DFT results

Compound	Symmetry	Functional	Energy of mixing from LiZnAs and LiZnP in the P63mc structure [meV/atom]
monoclinic Li4Zn4As3P	Cm	vdW-DF2	4.311